| crystal | space group | case | functional | remark | result |
|---|---|---|---|---|---|
| rutile TiO₂ | - | +3.6% shear strain between [110] and [001] | Buckingham (force field) | - | strain energy 5.032 meV/atom; shear stress σs 4.421 GPa |
| Lu₃LaO₆ | Pmn2₁ | +2% biaxial strain in the (100) plane, other dimensions held | SevenNet-0 (machine-learned potential) | - | strain energy 9.429 meV/atom; mean in-plane stress (negative in compression) 5.630 GPa |
| BiRhI6 | C2 | -0.75% uniaxial strain along [100] | r2SCAN+D3(BJ) | - | strain energy 0.163 meV/atom; tension-positive uniaxial stress -0.182 GPa |
| CuAl3P2Se2 | P-4m2 | -1% biaxial strain in the (001) plane | r2SCAN meta-GGA | - | strain energy 1.524 meV/atom; mean in-plane stress (negative in compression) -1.170 GPa |
| SnB₂TiS₆ | R-3 | +1% biaxial strain in the (0001) plane | TM | - | strain energy 1.350 meV/atom; mean in-plane stress (negative in compression) 1.120 GPa |
| Zn₃CdS₃Te | Cm | -1.5% uniaxial strain along [100] | WC | - | strain energy 0.977 meV/atom; tension-positive uniaxial stress -0.898 GPa |
| BeCdSi2As4 | I-4 | -2.25% uniaxial strain along [001] | DFT (PBEsol) | - | strain energy 2.511 meV/atom; tension-positive uniaxial stress -1.648 GPa |
| V₂Ca₂O₇ | P-1 | +1% biaxial strain in the (001) plane | DFT (PBEsol) | - | strain energy 1.339 meV/atom; mean in-plane stress (negative in compression) 1.627 GPa |
| Bi₂O₂Se | I4/mmm | +1% uniaxial strain along [100], other dimensions held | PET-OMat-S (machine-learned potential) | - | strain energy 0.843 meV/atom; tension-positive uniaxial stress 1.258 GPa |
| Ag₂O₃ | Fdd2 | +3% uniaxial strain along [001], other dimensions held | vdW-DF2 | - | strain energy 2.484 meV/atom; tension-positive uniaxial stress 1.788 GPa |
| PtNi | R-3m | +2.25% biaxial strain in the (10-10) plane, other dimensions held | EAM (force field) | - | strain energy 17.73 meV/atom; mean in-plane stress (negative in compression) 9.514 GPa |
| Pb3S2Se | C2/c | -2.4% biaxial strain in the (001) plane, other dimensions held | PET-OMat-S (machine-learned potential) | - | strain energy 11.23 meV/atom; mean in-plane stress (negative in compression) -2.799 GPa |
| zinc-blende BeSe | F-43m | -1.5% biaxial strain in the (001) plane | DFT (PBEsol) | - | strain energy 3.563 meV/atom; mean in-plane stress (negative in compression) -2.229 GPa |
| γ-AlTi | - | +1.2% shear strain between [001] and [110] | PET-OMAD-S (machine-learned potential) | - | strain energy 0.776 meV/atom; shear stress σs 1.309 GPa |
| In₂Al₅As₄Bi₃ | R3m | +0.8% uniaxial strain along [1-100] | HSE06 hybrid DFT | - | strain energy 0.331 meV/atom; tension-positive uniaxial stress 0.675 GPa |
| InCa₂SbO₆ | C2/m | +0.8% biaxial strain in the (100) plane | DFT (PBEsol) | - | strain energy 1.453 meV/atom; mean in-plane stress (negative in compression) 2.282 GPa |
| AlGaScN₃ | I4mm | +1.5% biaxial strain in the (110) plane | DFT (PBEsol) | - | strain energy 5.230 meV/atom; mean in-plane stress (negative in compression) 5.664 GPa |
| BeH₂ | I-42d | -3.6% uniaxial strain along [100] | BEEF-vdW | - | strain energy 2.159 meV/atom; tension-positive uniaxial stress -1.893 GPa |
| Ga₂In₂As₃Sb | P3m1 | +1.6% uniaxial strain along [1-100], other dimensions held | PET-OMAD-S (machine-learned potential) | - | strain energy 1.641 meV/atom; tension-positive uniaxial stress 1.215 GPa |
| NiSrF₆ | R-3m | -4.5% biaxial strain in the (11-20) plane | r2SCAN+rVV10 | - | strain energy 26.64 meV/atom; mean in-plane stress (negative in compression) -9.051 GPa |
| BaSb2Al2O7 | R32 | +1.2% uniaxial strain along [11-20] | r2SCAN meta-GGA | - | strain energy 0.736 meV/atom; tension-positive uniaxial stress 1.157 GPa |
| AcCsSe₂ | P6₃/mmc | +0.8% biaxial strain in the (11-20) plane | MACE-MPA-0 (machine-learned potential) | - | strain energy 0.813 meV/atom; mean in-plane stress (negative in compression) 0.412 GPa |
| MgCN₂ | R-3m | +2% biaxial strain in the (0001) plane | MACE-MPA-0 (machine-learned potential) | - | strain energy 6.078 meV/atom; mean in-plane stress (negative in compression) 4.035 GPa |
| Al₄ZnAs₄S | R3m | +2.4% biaxial strain in the (0001) plane | DFT (PBEsol) | - | strain energy 11.78 meV/atom; mean in-plane stress (negative in compression) 3.429 GPa |
| Cd5S4Se | Cm | +4.5% uniaxial strain along [010], other dimensions held | r2SCAN meta-GGA | - | strain energy 13.77 meV/atom; tension-positive uniaxial stress 3.670 GPa |
| Ge5SnS5Te | P3m1 | -1.2% biaxial strain in the (0001) plane | r2SCAN+rVV10 | doubtful: it relaxed to a cell whose proportions differ from the given one's by over 8% | strain energy 0.336 meV/atom; mean in-plane stress (negative in compression) 0.376 GPa |
| SnSi₃Ge₆ | Cm | +3.38% shear strain between [010] and [100] | SevenNet-0 (machine-learned potential) | - | strain energy 1.649 meV/atom; shear stress σs 0.660 GPa |
| Zn₃S₂Te | I-4m2 | -0.5% uniaxial strain along [001] | PET-OMat-S (machine-learned potential) | - | strain energy 0.083 meV/atom; tension-positive uniaxial stress -0.224 GPa |
| In₅P₄Sb | Cm | +2% uniaxial strain along [100] | DFT (PBEsol) | - | strain energy 3.013 meV/atom; tension-positive uniaxial stress 1.804 GPa |
| Al₂NP | R3m | -4.5% biaxial strain in the (0001) plane, other dimensions held | PET-OMat-S (machine-learned potential) | - | strain energy 49.07 meV/atom; mean in-plane stress (negative in compression) -12.77 GPa |
| CaBa₄Te₅ | I4/mmm | +2.4% biaxial strain in the (110) plane | r2SCAN meta-GGA | - | strain energy 11.25 meV/atom; mean in-plane stress (negative in compression) 1.674 GPa |
| MgCs₂H₄ | I4/mmm | +1.2% biaxial strain in the (100) plane | MACE-MPA-0 (machine-learned potential) | - | strain energy 0.758 meV/atom; mean in-plane stress (negative in compression) 0.510 GPa |